Simulation summary

Compound  Symmetry  Functional  Result
klockmannite CuSe  -  DFT (r2SCAN)  ε2^inter(3 eV) 2.5; ε2^inter(5 eV) 8.1
orthorhombic ZnCu5Ge  Cmmm, no. 65  DFT (r2SCAN)  ε2^inter(3 eV) 9.6; ε2^inter(5 eV) 6.6
monoclinic PdNiSe3  P21/m, no. 11  DFT (r2SCAN)  ε2^inter(0.5 eV) 17; ε2^inter(0.75 eV) 22; ε2^inter(1 eV) 40; ε2^inter(1.25 eV) 29; ε2^inter(1.5 eV) 18; ε2^inter(2 eV) 18
trigonal Zn8MgSc3  P3m1, no. 156  DFT (r2SCAN)  ε2^inter(3 eV) 10; ε2^inter(5 eV) 11
CaLaPdSi2  C2/m  DFT (r2SCAN)  ε2^inter(3 eV) 9.5; ε2^inter(5 eV) 7.4
Ba2Pd2Au  Immm  DFT (r2SCAN)  ε2^inter(3 eV) 9.3; ε2^inter(5 eV) 6.5
HfZr5Ru4  P4/mmm  DFT (r2SCAN)  ε2^inter(0.5 eV) 82; ε2^inter(0.75 eV) 47; ε2^inter(1 eV) 38; ε2^inter(1.25 eV) 33; ε2^inter(1.5 eV) 27; ε2^inter(2 eV) 26
monoclinic Ni8VB2  C2/m, no. 12  DFT (r2SCAN)  ε2^inter(3 eV) 14; ε2^inter(5 eV) 7.8
tetragonal NiFe2Ti  P4/mmm, no. 123  DFT (r2SCAN)  ε2^inter(3 eV) 21; ε2^inter(5 eV) 8.9
tetragonal SnLaGe2  P4/mmm, no. 123  DFT (r2SCAN)  ε2^inter(3 eV) 12; ε2^inter(5 eV) 6.1
orthorhombic TiS5  Cmcm, no. 63  r2SCAN+rVV10  ε2^inter(0.5 eV) 16; ε2^inter(0.75 eV) 12; ε2^inter(1 eV) 12; ε2^inter(1.25 eV) 12; ε2^inter(1.5 eV) 14; ε2^inter(2 eV) 10
orthorhombic Sn2AuMg8  Immm, no. 71  DFT (r2SCAN)  ε2^inter(3 eV) 13; ε2^inter(5 eV) 2.0
orthorhombic Ga3Co2Eu  Cmcm, no. 63  DFT (r2SCAN)  ε2^inter(0.5 eV) 45; ε2^inter(0.75 eV) 37; ε2^inter(1 eV) 32; ε2^inter(1.25 eV) 24; ε2^inter(1.5 eV) 24; ε2^inter(2 eV) 20
tetragonal GaPtPd6  P4/mmm, no. 123  DFT (r2SCAN)  ε2^inter(3 eV) 11; ε2^inter(5 eV) 5.5
tetragonal Pt2YbSi2  I4/mmm, no. 139  DFT (r2SCAN)  ε2^inter(0.5 eV) 81; ε2^inter(0.75 eV) 46; ε2^inter(1 eV) 35; ε2^inter(1.25 eV) 27; ε2^inter(1.5 eV) 20; ε2^inter(2 eV) 12
rhombohedral Hf2SbTe2  R-3m, no. 166  r2SCAN+rVV10  ε2^inter(3 eV) 14; ε2^inter(5 eV) 9.3